Simulation summary

We ran DFT-r2SCAN on PtNi3 (R-3m) and found that its average DOS within approximately ±0.2 eV of the Fermi level is 0.916 states/eV per atom, its mean magnitude of the group velocity on the Fermi surface is 3.728 10⁵ m/s, its spin polarization P close to the Fermi level is -65.98 % and its largest atomic spin magnetic moment is 0.896 μ_B.

When Mo4Pt (#166) is calculated with DFT-r2SCAN, the average DOS within approximately ±0.2 eV of the Fermi level is 0.757 states/eV per atom, the intraband plasma frequency ωp (isotropic average) is 4.879 eV, the ab-plane unscreened plasma frequency is 4.621 eV, the orientationally averaged ρλ figure of merit is 10.46 10⁻¹⁶ Ω m², the resistivity–mean free path product in the basal plane is 11.14 10⁻¹⁶ Ω m² and the (ρλ)_c is 9.337 10⁻¹⁶ Ω m².

When RuNi2Zn3 (#123) is calculated with MVS, the average DOS within approximately ±0.2 eV of the Fermi level is 0.771 states/eV per atom.

We ran optB88-vdW on Ti2VAg (P42/mmc) and found that its average DOS within approximately ±0.2 eV of the Fermi level is 0.991 states/eV per atom.

When SrRhSn (P4/nmm) is calculated with DFT-HSE06, the average DOS within approximately ±0.2 eV of the Fermi level is 0.498 states/eV per atom, the G_VRH is 31.88 GPa, the E_VRH is 79.56 GPa, the elastic stiffness coefficient c11 is 115.9 GPa, the elastic stiffness coefficient c12 is 44.49 GPa and the elastic stiffness coefficient c13 is 30.23 GPa.

We ran DFT (LDA) on NiCuPb2 (#164) (on the lattice of NiCuSb2) and found that its average DOS within approximately ±0.2 eV of the Fermi level is 0.462 states/eV per atom and its mean magnitude of the group velocity on the Fermi surface is 7.999 10⁵ m/s.

When NiAs-type ScTe (+2% uniaxial strain along [1-100]) is calculated with DFT-r2SCAN, the average DOS within approximately ±0.2 eV of the Fermi level is 0.789 states/eV per atom, the energy relative to the unstrained structure is 2.236 meV per atom and the uniaxial stress σ (positive in tension) is 1.134 GPa.

When Hf2ScN (P63/mmc) (+1.2% uniaxial strain along [11-20]) is calculated with DFT-PBEsol, the average DOS within approximately ±0.2 eV of the Fermi level is 1.025 states/eV per atom, the energy relative to the unstrained structure is 1.589 meV per atom and the uniaxial stress σ (positive in tension) is 2.592 GPa.